Calculated properties

Q: What does transition-state theory on ωB97M-V//r2SCAN+rVV10 give for the reaction [C2H3O2]* + Mo(NtBu)2(NMe2)2 → NMe2* + [C2H3O2]Mo(NtBu)2(NMe2) (Mo(NtBu)2(NMe2)2 = bis(tert-butylimido)bis(dimethylamido)molybdenum) at a full inhibitor layer of acetic acid (bound by AcOH + OH* → C2H3O2* + H2O; 3.4 per nm²) on amorphous SiO$_{2}$ with 4.1 OH/nm² (surface cell area 1.45 nm², p = 10 Pa) (remark: not checked against measurements; from a constrained structure, not a true saddle; one patch of a glass that a learned potential made; the slab has a lower form; with estimated vibrations)?
A: The log k (base 10, k in s⁻¹) for the surface reaction from the adsorbed state at 250 °C is 0.5.

Task: estimate the transition-state theory on HSE06-D3(BJ)//r2SCAN+rVV10 result for the reaction [C7H5O2]* + MoO2Cl2 → Cl* + [C7H5O2]MoO2Cl at a full inhibitor layer of benzoic acid (bound by PhCOOH + NH2* → C7H5O2* + NH3; 4.3 per nm²) on amorphous Si3N4 with 4.3 NH2 and 4.3 NH per nm² (1.16 nm² cell, gas at 10 Pa) (remark: not checked against measurements; a higher saddle may lie on the way; its edge-sharing tetrahedra may be unusually reactive; one patch of a glass that a learned potential made; the slab has a lower form; with estimated vibrations).
Answer: log k (base 10, k in s⁻¹) for the surface reaction from the adsorbed state at 400 °C -8.8

Q: What does transition-state theory on HSE06-D3(BJ)//r2SCAN+rVV10 give for the reaction benzotriazole → C6H4N3* + H* (by N-H scission) on amorphous Al$_{2}$O$_{3}$ with 7.2 OH/nm² (surface cell area 1.11 nm², p = 10 Pa) (remark: r2SCAN+rVV10 missed its lab check on sticking probabilities; a higher saddle may lie on the way; includes a surface proton's move; one patch of a glass that a learned potential made; other bonds change too; the slab has a lower form; with estimated vibrations)?
A: The log k (base 10, k in s⁻¹) for the surface reaction from the adsorbed state at 250 °C is 7.8.

Task: estimate the transition-state theory on HSE06-D3(BJ)//r2SCAN+rVV10 result for the reaction O-[C3H9Si]* + Hf(MeCp)2Me(OMe) → O-Hf(MeCp)2(OMe)* + [C3H9Si]Me (Hf(MeCp)2Me(OMe) = methoxo(methyl)bis(methylcyclopentadienyl)hafnium) at a full inhibitor layer of (dimethylamino)trimethylsilane (bound by SiMe3(NMe2) + H* → SiC3H9* + C2H7N; 2.5 per nm²) on amorphous HfO2 with 6.7 OH per nm² (1.19 nm² cell, gas at 10 Pa) (remark: not checked against measurements; a higher saddle may lie on the way; a spectator ligand has slipped on or left its metal; an unconfirmed saddle; one patch of a glass that a learned potential made; with estimated vibrations).
Answer: log k (base 10, k in s⁻¹) for the surface reaction from the adsorbed state at 250 °C -25.0